DFT results

When CeRhSb [Pnma, no. 62] is calculated with r²SCAN, the ρλ along the worst axis is 29.9 ×10⁻¹⁶ Ω m².

When Mn2Pt9Zn [P4/mmm] is calculated with r²SCAN, the density of electronic states at ε_F is 0.77 per eV per atom.

We ran r²SCAN on Zr2Rh5Sn [Pbam, no. 55] and found that its average partial charge on zirconium by Bader partitioning is 1.74 e, its average partial charge on rhodium by Bader partitioning is -0.78 e and its average partial charge on tin by Bader partitioning is 0.43 e.

We ran r²SCAN on ZrPd6Ag [P4/mmm, no. 123] and found that its formation enthalpy is -0.47 eV atom⁻¹.

When Y2ZnAl3 [P6_3/mmc, no. 194] is calculated with r²SCAN, the Al–Al nearest-neighbor distance is 2.72 Å, the shortest Zn–Al distance is 2.76 Å and the shortest Y–Al distance is 3.21 Å.

We ran r²SCAN on CaMg2Sn3 [Cmmm, no. 65] and found that its unscreened free-electron (Drude) plasma energy is 7.24 eV, its unscreened plasma energy (minimum over polarisation directions) is 5.36 eV, its lowest volume plasmon energy E_p is 12.74 eV, its plasmonic quality factor −ε_1/ε_2 at 633 nm is 0.57, its opaque-surface solar absorptance α_sol is 25 % and its T_vis of a 10 nm film is 24 %.

We ran r²SCAN on Ba5AgIn4 [P4/mmm, no. 123] and found that its In 5p electron count per atom (filled states) is 2.6 and its occupied In 5p band center relative to the Fermi level is -0.99 eV.

We ran r²SCAN on Zr3Zn2Ga4 [C2/m, no. 12] and found that its modulus of rigidity is 78.2 GPa, its Young's modulus E is 193 GPa, its Poisson's ratio (μ) is 0.23, its ρ_calc is 7.34 g/cm3, its bulk modulus (K) is 119 GPa and its A^U is 0.58.